Relaxed structures from a DFT study of the aqueous cleavage of the Si-O bond of Si(CH2NH2)(OH)2-OSiH3 (a cluster model of a low-k film or a silane's monolayer) by H3PO4; 3 further explicit waters

They can include metastable forms and fragments. Learned potentials proposed many of the starting structures.

The reactants' complex (1 C, 18 H, 1 N, 10 O, 1 P and 2 Si atoms, singlet), relaxed in B3LYP-D4 in a continuum of water:
33
pbc="F F F"
N -0.21 -0.688 -2.142
C -0.077 -1.917 -1.306
Si 0.166 -1.633 0.538
O -1.187 -1.133 1.294
O 1.397 -0.57 0.751
O 0.558 -3.099 1.122
Si 0.42 -4.238 2.304
O -3.665 2.588 -0.149
P -2.188 1.963 -0.239
O -1.328 3.249 -0.617
O -2.232 0.97 -1.362
O -1.761 1.437 1.114
O 0.831 1.744 1.911
O 2.235 0.72 -1.522
O 1.315 3.068 -0.514
H -0.391 -0.93 -3.123
H 0.664 -0.127 -2.122
H -0.98 -2.527 -1.454
H 0.773 -2.498 -1.696
H -1.453 -0.169 1.232
H 1.222 0.277 1.267
H 1.04 -3.745 3.558
H 1.121 -5.458 1.844
H -1.011 -4.543 2.548
H -3.794 3.197 0.598
H -0.329 3.143 -0.597
H -0.998 -0.058 -1.826
H -0.14 1.711 1.725
H 1.163 2.342 1.209
H 3.119 0.564 -1.888
H 2.185 0.205 -0.683
H 1.729 2.298 -0.979
H 1.804 3.857 -0.794

The products' complex (1 C, 18 H, 1 N, 10 O, 1 P and 2 Si atoms, singlet), relaxed in B3LYP-D4 in a continuum of water:
33
pbc="F F F"
N -1.128 -2.128 1.054
C -1.268 -2.189 -0.429
Si -0.847 -0.598 -1.331
O -1.854 -0.597 -2.621
O 0.704 -0.571 -1.803
O 1.333 -0.904 1.7
Si 2.856 -1.472 1.385
O 0.677 1.564 1.062
P -0.77 1.806 0.688
O -0.916 3.156 -0.13
O -1.767 1.831 1.803
O -1.209 0.676 -0.357
O 0.658 3.323 -2.23
O 2.282 1.455 -1.065
O -3.072 -0.485 2.214
H -1.864 -1.514 1.488
H -1.236 -3.061 1.468
H -2.305 -2.477 -0.654
H -0.617 -2.993 -0.802
H -1.67 -0.008 -3.369
H 1.341 0.151 -1.554
H 3.881 -0.51 1.863
H 2.985 -2.755 2.114
H 3.065 -1.712 -0.064
H 1.113 0.052 1.487
H 0.238 2.937 -3.015
H -0.194 -1.763 1.35
H 1.363 2.684 -1.971
H -0.325 3.23 -0.946
H 3.234 1.366 -0.906
H 1.842 1.573 -0.181
H -2.65 0.404 2.07
H -3.881 -0.472 1.681

An intermediate (1 C, 18 H, 1 N, 10 O, 1 P and 2 Si atoms, singlet), relaxed in B3LYP-D4 in a continuum of water:
33
pbc="F F F"
N -0.399 1.81 1.613
C 0.633 0.746 1.795
Si 0.498 -0.851 0.767
O 1.176 -0.935 -0.755
O -0.431 -2.135 1.363
O 1.941 -1.458 1.532
Si 3.495 -1.646 1.085
O -3.08 -0.997 -1.346
P -1.84 -0.033 -1.282
O -2.542 1.386 -1.285
O -1.135 -0.221 0.064
O -0.907 -0.199 -2.45
O 0.79 1.893 -2.952
O -2.713 -3.006 0.228
O -0.54 3.093 -0.947
H -1.347 1.426 1.7
H -0.297 2.554 2.313
H 0.627 0.466 2.858
H 1.611 1.208 1.596
H 0.585 -0.707 -1.501
H 0.107 -2.776 1.85
H 4.072 -0.398 0.513
H 3.674 -2.732 0.084
H 4.289 -2.005 2.29
H -2.977 -1.829 -0.758
H -1.879 2.134 -1.191
H -0.353 2.262 0.675
H 1.678 1.587 -2.715
H 0.21 1.098 -2.846
H -2.519 -3.83 -0.244
H -1.857 -2.742 0.665
H -0.623 4.054 -1.036
H 0.053 2.783 -1.684

A reactant or product on its own (1 C, 8 H, 1 N, 6 O, 1 P and 1 Si atoms, singlet), relaxed in B3LYP-D4 in a continuum of water:
18
pbc="F F F"
N 0.458 -2.013 0.341
C 1.421 -0.994 -0.176
Si 0.604 0.526 -0.903
O -0.368 -0.01 -2.095
O 1.719 1.544 -1.519
O -0.229 1.337 0.26
P -1.359 1.003 1.365
O -1.258 2.031 2.438
O -2.732 1.165 0.535
O -1.274 -0.455 1.711
H 0.939 -2.752 0.868
H -0.055 -2.473 -0.422
H 2.068 -1.474 -0.924
H 2.059 -0.685 0.665
H -0.988 0.588 -2.541
H 2.224 2.124 -0.928
H -2.974 2.089 0.353
H -0.254 -1.549 0.972
